Co$_6$NiGe$_4$ (P3m1, no. 156) by SevenNet-0 (machine-learned potential) -> elastic stiffness coefficient c$_{11}$ 216.9 GPa, elastic stiffness coefficient c$_{12}$ 180.0 GPa, elastic stiffness coefficient c$_{13}$ 84.87 GPa, elastic stiffness coefficient c$_{33}$ 33.50 GPa, elastic stiffness coefficient c$_{44}$ 17.31 GPa
F6 Hg1 Pt1 (R-3, no. 148), under uniaxial strain of +1.6% in the [0001] direction, other dimensions fixed by MS0 -> calculated lowest direct bandgap 1.976 eV
WFeIr2 (P4/mmm) by HSE -> bulk modulus B 364 GPa
C$_3$H$_5$AuFAs (P2$_1$/m, no. 11) by SevenNet-l3i5+D3(BJ) (machine-learned potential) (remark: without LO-TO splitting) -> highest Γ-point phonon frequency 3129 cm^-1
Sc2TiNbGe2 (P-4m2), +1.5% biaxial strain in the (001) plane by GGA-PBEsol -> volume per atom 18.6 A^3/atom
Ir$_2$Sb$_3$N (P2$_1$, no. 4) by HSE03 -> calculated E$_{gap}$ 0.00 eV
Ru$_2$NiSn (P4/mmm, no. 123) by DFT-LDA -> volume per atom 13.8 A^3/atom
Zr$_2$Pt$_2$GaBi (I$\bar{4}$2d, no. 122) by r²SCAN -> directional harmonic mean hole mass ⟨1/m$_h$*⟩⁻¹ 0.451 m₀